formula	space group	system	method	remark	result
OH/H-terminated Si(100)-(2×1) (one of each per dimer, all OH on the same side of the dimer row)	-	surface O atom (bonded to H and Si, and to Ga of the adsorbate; donating an H bond to O; 0.1 Å below the adsorbate-free surface's top heavy atom) beside intact adsorbed GaCl3, coverage 0.85 per nm²	HSE06 ΔSCF on r2SCAN+rVV10 geometries	its lab check passed, but had no case like this; the surface is metastable, as it has a lower form	BE(O 1s) relative to E_vac of the surface prior to adsorption (single-line experimental calibration) 537.57 eV
(101) surface of α-cristobalite SiO₂ with 4.9 Q³ silanols per nm²	-	reaction La-O-H* + SiH3(NiPr2) → La-O-SiH3* + HNiPr2 (next cycle's ligand exchange; following O-H* + LaCp3 → O-La(C5H5)2* + CpH and then O-La(C5H5)2* + H2O → O-La(C5H5)(OH)* + CpH and then O-La(C5H5)(OH)* + H2O → O-La(OH)2* + CpH; the grafted La is bonded to two O and two OH of the surface), 1.63 nm² cell	r2SCAN+rVV10	this method missed its lab check on barriers; the reference surface relaxed to a lower form; the saddle may be that of another motion; the starting fragment isn't quite the equation's	Ea, measured from an intermediate 0.11 eV; transition-state energy relative to the separated reactants -1.04 eV; transition-state energy relative to the adsorbed products 0.26 eV; overall energy barrier including desorption (largest rise from any state to a subsequent one) 0.76 eV
substitutional N on the O site plus added F near the a-SiO₂/a-InGaZnO₄ heterointerface (interface model 2)	-	1.5 Å into the amorphous InGaZnO4 from interface 1	HISS	one site in one model; includes a wider rearrangement of the stack; an unsure charge correction; its depth differs with its charge; not checked against measurements	reaction energy of passivation with F₂ as the atomic reservoir, EF at midgap of amorphous InGaZnO₄ (negative if exothermic) -2.07 eV; DFT reaction energy of HF passivation with 1/2 H₂ by-product, EF at mid-gap in amorphous InGaZnO₄ (negative values exothermic) 0.97 eV
splitting of Ir(CH₂CHCH₂)(CO)* into co-products Ir(CO)* and CH₂CHCH₂* on the (100) face of iridium	-	-	RPBE//rev-vdW-DF2	-	intrinsic activation energy of the surface step, from the adsorbed reactant 0.31 eV
ligand redistribution SiH₂I₂(g) + AlI₃(g) → SiHI₃(g) + AlHI₂(g)	-	-	transition-state theory with Eckart tunneling on PW6B95-D3(BJ)//ωB97X-D3(BJ)	not checked against measurements	log10 of the bimolecular rate constant in cm³/(molecule·s) at 100 °C (high-pressure limit) -23.8; log10 of the bimolecular rate constant in cm³/(molecule·s) at 200 °C (high-pressure limit) -22.3; log10 of the bimolecular rate constant in cm³/(molecule·s) at 300 °C (high-pressure limit) -21.3; log10 of the bimolecular rate constant in cm³/(molecule·s) at 400 °C (high-pressure limit) -20.5
CH₂CH₂OH on ruthenium(0001) with a Me-amd precoverage of 3.1 per nm²	-	1.59 nm² cell, Me-amd: N,N'-dimethylacetamidinate	r2SCAN+rVV10//rev-vdW-DF2	the same calculation in rev-vdW-DF2 missed its lab check on clean surfaces; the clean surface's cell may differ in width	weakening of adsorption relative to the clean surface (positive if weaker) 1.08 eV
InGaZnO4	P2/m	N on O's site next to Sn on In's site, with its cations ordered, on the In site with 6 O neighbours at a mean 2.19 Å and the O site with 1 Ga + 3 In neighbours at a mean 2.15 Å, net spin 1 μB at charge +3 and 2 μB at charge +2, in a metastable form at charge +2	HSE06	it has rearranged away from the named sites; one charge is never the lowest (negative U); the pair isn't bound at some charges; one vibration describes it poorly; such values missed their lab check	SHR in charge state +3, from the geometry of charge state +2 54; effective phonon energy at charge +3, +3/+2 configuration coordinate 22 meV; effective phonon energy at charge +2, +3/+2 configuration coordinate 18 meV; emission linewidth at 0 K for hole capture by the +2 charge state 0.40 eV
CH2CN adsorbed on Ni/Si-terminated NiSi(010) (axes b < a < c)	-	-	RPBE//rev-vdW-DF2	the same calculation in rev-vdW-DF2 missed its lab check	energy of formation from CH₄(g), NH₃(g) and H₂(g) 3.27 eV
niobium diboride	P6/mmm, No. 191	interstitial Cl atom (Clᵢ), under 1 bar of Cl2, if no compound forms	RPBE on rescaled r2SCAN geometries	not checked against measurements; the real crystal is probably full of vacancies, unlike this ideal one; the small cell strains the interstitial, raising its energy	base-10 logarithm of the solid solubility of chlorine at 100 °C in atoms per matrix atom -157.9; base-10 logarithm of the solid solubility of chlorine at 400 °C in atoms per matrix atom -89.8; base-10 logarithm of the solid solubility of chlorine at 800 °C in atoms per matrix atom -58.2
clean TiO₂(110) surface of rutile	-	reaction InMe3 → InMe2* + Me* (dissociative adsorption), 1.15 nm² cell	transition-state theory on rev-vdW-DF2//r2SCAN+rVV10	r2SCAN+rVV10 missed its lab check on barriers; sensitive to the slab's thickness	log10 k_ads→TS (k in s⁻¹) at 100 °C 11.4; log10 k_ads→TS (k in s⁻¹) at 200 °C 11.7; log10 k_ads→TS (k in s⁻¹) at 300 °C 11.9; log10 k_ads→TS (k in s⁻¹) at 400 °C 12.0
fluorinated (111) surface of cubic bixbyite Y₂O₃, 3.1 F atoms/nm²	-	reaction YH* + F* + H2(g) → YH2* + HF(g) at a top Y atom (originally bonded to 3 O and 3 F), 1.94 nm² cell	RPBE//r2SCAN+rVV10	not checked against measurements	ΔE of ligand uptake 2.18 eV
Sr-substituted polar orthorhombic HfO₂ with Sr on 6.25% of cation sites and 3.12% of the O sites vacant to compensate it	-	clamped to the polar phase's (001) plane at +2% biaxial strain, in its own lowest orientation, one quasi-random Hf30Sr2O62 cell	r2SCAN+rVV10	-	V/N_cation 34.17 Å^3; mean of the two in-plane normal stresses (positive in tension) 4.4 GPa